First-principles data

Compound, Space group, System, Functional, Result
Zr2Co12Si7, P-6, "Ga substituting for Si (site 1 of 3), 1 in 14", r2SCAN+rVV10, net spin magnetic moment per cell 8.932 μ_B; maximum site-projected spin moment 1.202 μ_B
CsAuSe2S, C2/c, "(001) surface, 10.6 Å film", optB88-vdW, electron affinity χ 3.4 eV